- monoclinic Zn₅CrSn₅N₁₂ in #7: r²SCAN mass density 6.05 g cm⁻³, ΔE vs. competing phases 115 meV/atom, E_coh per atom 3.69 eV per atom
- 1T-TaS₂: optB86b-vdW mass density 7.07 g cm⁻³, ΔE vs. competing phases 20 meV/atom, density of states at the Fermi level 0.50 per eV per atom; vs experiment: density = 7.1 g/cm³ (1s, pycnometry)
- orthorhombic LiAl₃Si₆ in #51: r²SCAN mass density 2.31 g cm⁻³, ΔE vs. competing phases 60 meV/atom, E_coh per atom 4.05 eV per atom, density of states at the Fermi level 0.13 per eV per atom
- InMo3Se6 in P-62m: r²SCAN mass density 5.94 g cm⁻³, ΔE vs. competing phases 127 meV/atom, E_coh per atom 4.02 eV per atom, density of states at the Fermi level 0.54 per eV per atom